formula	space group	functional	bulk modulus [GPa]
Hf3NbGa2N2	P3m1, #156	SevenNet-0 (machine-learned potential)	156